G0W0 from r2SCAN+U run on ScV2O6 (Cm), start: r²SCAN+U finished: G0W0 band gap starting from r2SCAN+U = 1.39 eV, G0W0/r2SCAN+U lowest spin-allowed direct bandgap = 1.46 eV, energy separation between spin-up and spin-down conduction band minima from single-shot GW on r2SCAN+U = 0.06 eV, exchange splitting of the valence band maximum from G₀W₀ on top of r²SCAN+U = 2.92 eV